At the r2SCAN ΔSCF on r2SCAN+rVV10 geometries level, a surface Mo atom (bonded to 2 O and 10 Mo, and to N of the adsorbate; 1.1 Å below the adsorbate-free surface's top heavy atom) beside intact adsorbed benzotriazole on p(2×1)-O/Mo(110) (0.5 ML, threefold hollow) (0.89 nm⁻² coverage) (remark: its lab check passed, but had no case like this) shows a binding energy of the Mo 3d5/2 photoemission line (zero at the Fermi level, calibrated using one measured line) of 228.40 eV, a binding energy offset of the molybdenum 3d5/2 photoemission peak from the substrate's own peak of 0.50 eV, a ΔBE_initial(Mo 3d5/2) vs. substrate peak of 0.57 eV and a relaxation contribution to the Mo 3d5/2 chemical shift with respect to the substrate peak of -0.07 eV.